Simulation summary

Calculations on the reaction MoH(C5H5)2* + H2 → MoH2(C5H5)* + CpH on amorphous HfO2 surface with an OH density of 6.7 nm⁻² and chemisorbed O-MoH(C5H5)2* formed when MoCp2H2 reacts at O-H* and releases H2 (1.19 nm² cell) with HSE06-D3(BJ)//r2SCAN+rVV10 (remark: not checked against measurements; one patch of a glass that a learned potential made; the reference surface relaxed to a lower form) yield a reaction energy (from the separated reactants to the adsorbed products) of 0.42 eV, a reaction energy (from the separated reactants to the separated products) of 1.40 eV, a reaction energy (from the separated reactants to the separated products, with the surface annealed) of 0.81 eV and a desorption energy of the gaseous product of 0.99 eV.